{"formula": "RhPt4Al5", "sg": "No. 83", "case": "(101) face, 8.5 Å thin film", "xc": "MACE-MPA-0 (machine-learned potential)", "surface energy σ [J m⁻²]": 1.4}
{"formula": "Ti6Co7", "sg": "No. 166", "case": "(10-11) face, 4.0 Å thin film", "xc": "MEAM (force field)", "surface energy σ [J m⁻²]": 2.7}
{"formula": "Ru5Pt2", "sg": "No. 71", "case": "(010) face, 9.5 Å thin film", "xc": "r2SCAN+SOC", "remark": "doubtful: it includes the strain energy of another functional's geometry", "surface energy σ [J m⁻²]": 2.9}
{"formula": "Mg4TiPt5", "sg": "P4/mmm", "case": "(110) surface, 8.3 Å film", "xc": "DFT (r2SCAN)", "surface energy σ [J m⁻²]": 1.6}
{"formula": "Sr4BiTe2Br", "sg": "I4/mmm", "case": "(100) surface, 13.2 Å film", "xc": "AM05", "remark": "doubtful: it includes the strain energy of another functional's geometry", "surface energy σ [J m⁻²]": 0.3}
{"formula": "B2PSb", "sg": "No. 160", "case": "(11-20) face, 3.5 Å thin film", "xc": "TM", "remark": "doubtful: it includes the strain energy of another functional's geometry", "surface energy σ [J m⁻²]": 1.0}
{"formula": "Ga3PAs2", "sg": "No. 9", "case": "(010) face, 11.8 Å thin film", "xc": "PBEsol+D3(BJ)", "remark": "doubtful: it includes the strain energy of another functional's geometry", "surface energy σ [J m⁻²]": 1.1}
{"formula": "HgZn4Te5", "sg": "No. 119", "case": "(100) face, 6.5 Å thin film", "xc": "r2SCAN+D3(BJ)+SOC", "remark": "doubtful: it includes the strain energy of another functional's geometry", "surface energy σ [J m⁻²]": 0.4}
{"formula": "RaAs2O6", "sg": "P-31m", "case": "(10-11) surface, 3.5 Å film", "xc": "DFT (PBEsol)", "surface energy σ [J m⁻²]": 0.4}
{"formula": "cobalt phosphosulphide (CoPS)", "sg": "No. 14", "case": "(001) face, 13.3 Å thin film", "xc": "DFT-LDA", "remark": "doubtful: it includes the strain energy of another functional's geometry", "surface energy σ [J m⁻²]": 1.3}
{"formula": "dihafnium nitride (Hf2N)", "sg": "No. 58", "case": "(010) face, 13.6 Å thin film", "xc": "r2SCAN+D3(BJ)+SOC", "remark": "doubtful: it includes the strain energy of another functional's geometry", "surface energy σ [J m⁻²]": 3.0}
{"formula": "polar orthorhombic zirconium(IV) oxide", "case": "(110) face, 7.3 Å thin film", "xc": "rigid-ion Morse (force field)", "surface energy σ [J m⁻²]": 2.5, "measured": "ZrO2 (monoclinic, P21/c): mean surface energy 1.9 J/m² (surface enthalpy, derived from calorimetric data)"}
{"formula": "CoNiSi", "sg": "Pnma", "case": "(001) surface, 7.0 Å film", "xc": "DFT (r2SCAN)", "surface energy σ [J m⁻²]": 2.3}
{"formula": "Rh2Pd", "sg": "No. 164", "case": "(0001) face, 13.2 Å thin film", "xc": "WC", "remark": "doubtful: it includes the strain energy of another functional's geometry", "surface energy σ [J m⁻²]": 2.6}
{"formula": "Ca3Ag3As2Sb", "sg": "No. 189", "case": "(10-10) face, 6.2 Å thin film", "xc": "r2SCAN+rVV10", "surface energy σ [J m⁻²]": 1.2}
{"formula": "BeZn2Te3", "sg": "No. 44", "case": "(100) face, 4.2 Å thin film", "xc": "SevenNet-0 (machine-learned potential)", "surface energy σ [J m⁻²]": 0.2}
{"formula": "TiFeSi", "sg": "No. 62", "case": "(010) face, 9.7 Å thin film", "xc": "DFT (PBEsol)", "surface energy σ [J m⁻²]": 2.9}
{"formula": "RbLiSnCl6", "sg": "P312", "case": "(11-20) surface, 6.5 Å film", "xc": "DFT (r2SCAN)", "surface energy σ [J m⁻²]": 0.1}
{"formula": "ScGa2AlO6", "sg": "No. 15", "case": "(001) face, 7.7 Å thin film", "xc": "MACE-MPA-0 (machine-learned potential)", "surface energy σ [J m⁻²]": 1.3}
{"formula": "LaCoC2", "sg": "No. 9", "case": "(010) face, 8.1 Å thin film", "xc": "MACE-MPA-0 (machine-learned potential)", "surface energy σ [J m⁻²]": 1.3}
{"formula": "ThAu2Si2", "sg": "No. 139", "case": "(100) face, 8.6 Å thin film", "xc": "DFT-LDA", "surface energy σ [J m⁻²]": 1.4}
{"formula": "FrLi2As", "sg": "No. 59", "case": "(010) face, 7.0 Å thin film", "xc": "BLYP", "surface energy σ [J m⁻²]": 0.2}
{"formula": "Zr6GaBi2", "sg": "No. 189", "case": "(10-10) face, 6.6 Å thin film", "xc": "DFT (PBEsol)", "surface energy σ [J m⁻²]": 1.5}
{"formula": "BeTlBr3", "sg": "No. 12", "case": "(001) face, 10.8 Å thin film", "xc": "HISS+SOC", "remark": "doubtful: it includes the strain energy of another functional's geometry", "surface energy σ [J m⁻²]": 0.0}
{"formula": "Ti2NiP", "sg": "P21/m", "case": "(100) surface, 9.1 Å film", "xc": "DFT (r2SCAN)", "surface energy σ [J m⁻²]": 2.4}
{"formula": "MgPbSnSe3", "sg": "No. 156", "case": "(11-20) face, 4.1 Å thin film", "xc": "hybrid DFT (HSE06)", "surface energy σ [J m⁻²]": 0.1}
{"formula": "GaAl4N5", "sg": "Immm", "case": "(001) surface, 21.7 Å film", "xc": "DFT-LDA", "remark": "doubtful: it includes the strain energy of another functional's geometry", "surface energy σ [J m⁻²]": 3.5}
{"formula": "Heusler TaNi2Al", "case": "(110) face, 6.3 Å thin film", "xc": "HSEsol+SOC", "remark": "doubtful: it includes the strain energy of another functional's geometry", "surface energy σ [J m⁻²]": 2.4}
{"formula": "Ba3Sr4", "sg": "No. 139", "case": "(101) face, 14.2 Å thin film", "xc": "DFT (r2SCAN)", "surface energy σ [J m⁻²]": 0.4}
{"formula": "Au3Ag", "sg": "I4/mmm", "case": "(100) surface, 8.1 Å film", "xc": "DFT (PBEsol)", "surface energy σ [J m⁻²]": 1.2}
{"formula": "LaIrAl3", "sg": "I4mm", "case": "(100) surface, 10.7 Å film", "xc": "DFT (r2SCAN)", "surface energy σ [J m⁻²]": 1.4}
{"formula": "VW8Mo4", "sg": "R-3m", "case": "(0001) surface, 11.7 Å film", "xc": "optPBE-vdW", "remark": "doubtful: it includes the strain energy of another functional's geometry", "surface energy σ [J m⁻²]": 3.3}